formula, symmetry, functional, average volume per atom [A^3/atom]
MgZn3Se2Te2, Pmm2, optB88-vdW, 28.1